Simulation summary

Formula & Symmetry & Theory & Remark & Formation energy [eV atom⁻¹] \\
\hline
CuIn2GeO5 & P3m1 & DFT (LDA) & doubtful: it includes the strain energy of another functional's geometry & -1.30 \\
TaIn2O4 & Imma & SevenNet-0 (machine-learned potential) & doubtful: it relaxed to a cell whose proportions differ from the given one's by over 8% & -1.83 \\
HgMgBeSe3 & Cm & MACE-MPA-0 (machine-learned potential) & - & -0.71 \\
PdIr3 & Pmmn & DFT-HSE06 & - & 0.25 \\